Computed values

We ran PET-OMAD-S (machine-learned potential) on orthorhombic NbPdSi [#62] and found that its formation energy from the elements is -0.77 eV atom⁻¹.
When trigonal CoPt2Si6 [#164] is calculated with r2SCAN, the formation energy from the elements is -0.43 eV atom⁻¹.
We ran PET-OMAD-S (machine-learned potential) on tetragonal W2GaP [#99] and found that its formation energy from the elements is -0.11 eV atom⁻¹.
When orthorhombic LaAgInGa2 [#44] is calculated with r2SCAN+SOC, the near-Fermi-level density of states (DOS, window half-width ≈ 0.2 eV) is 0.242 states/eV per atom.
When Ti4TaNbMo6 [Cm] is calculated with PET-OMat-S (machine-learned potential), the Voigt–Reuss–Hill shear modulus is 48.68 GPa, the VRH-averaged elastic modulus E is 134.2 GPa, the highest Γ-point phonon frequency of the simulation cell is 266.8 1/cm, the mixing enthalpy with respect to Amm2 Ti2NbMo3 and Amm2 Ti2TaMo3 is 0.167 meV atom⁻¹, the Poisson's ratio νH in the Hill approximation is 0.378 and the vL (polycrystal) is 5.306 km s⁻¹.
When orthorhombic CsAuZnSe2 [#67] is calculated with r2SCAN, the mean atomic volume is 29.3 Å^3/atom.
We ran PBEsol on trigonal HgZn5Te6 [#156] and found that its lowest ω_opt(Γ) (< 0 if imaginary) is 18.99 1/cm, its isotropic average of the lattice thermal conductivity tensor at 300 K is 2.904 W/m-K, its κL perpendicular to c at 300 K is 3.548 W/m-K and its isotopically pure lattice thermal conductivity κ_pure at 300 K, averaged over x, y and z is 2.968 W/m-K.
We ran HSE06 on trigonal RaCd2Sb2 [#164] (P = 6 GPa) (remark: without LO-TO splitting) and found that its highest optical phonon frequency at Γ is 162 1/cm.
When rhombohedral LuGaSe2 [#166] is calculated with WC, the lowest ω_opt(Γ) (< 0 if imaginary) is 63.76 1/cm.
We ran vdW-DF-C09 on Hf2SnS3Se3 [P3m1] (+3% biaxial strain in the (0001) plane, other dimensions held) and found that its elastic strain energy is 19.75 meV atom⁻¹ and its mean in-plane stress σ∥ (positive = tensile) is 4.311 GPa.
We ran SevenNet-0 (machine-learned potential) on rhombohedral CdHg2Zn2Se5 [#160] (remark: without LO-TO splitting) and found that its highest optical phonon frequency at Γ is 198 1/cm.
When CsCl-type RuSi is calculated with r2SCAN, the Poisson's ratio νH in the Hill approximation is 0.307, the vL (polycrystal) is 7.218 km s⁻¹, the transverse acoustic velocity vT in polycrystalline form is 3.808 km s⁻¹ and the elastic Debye temperature θD is 547.6 K.
When orthorhombic Ta2Ni2Sn [#65] is calculated with PET-OMat-S (machine-learned potential), the Voigt–Reuss–Hill shear modulus is 64.38 GPa, the VRH-averaged elastic modulus E is 171.2 GPa, the Poisson's ratio νH in the Hill approximation is 0.329, the vL (polycrystal) is 4.469 km s⁻¹, the transverse acoustic velocity vT in polycrystalline form is 2.254 km s⁻¹ and the elastic Debye temperature θD is 300.7 K.
We ran r2SCAN on cubic Ir2Si [#225] and found that its formation energy from the elements is -0.54 eV atom⁻¹.
We ran r2SCAN on rhombohedral Al5N2As3 [#160] (P = 3 GPa) and found that its length of lattice vector a is 3.608 Å, its D_calc is 3.804 g/cm3, its mean nearest-neighbour distance is 2.123 Å and its first-shell ⟨d⟩ at the Al site is 2.218 Å.
When rhombohedral ordered Ge0.5Si3.5C [#160] is calculated with r2SCAN, the elastic Debye temperature θD is 646.8 K.